{"compound": "monoclinic hafnia", "space_group": "P2₁/c", "system": "(In_Hf–S_O) defect complex, net charge +3, oxygen site of coordination number 4, defect symmetry C1", "method": "RPBE at r2SCAN's lattice", "⟨d(S–O)⟩ over 2 O neighbors of the defect S [angstrom]": 1.627}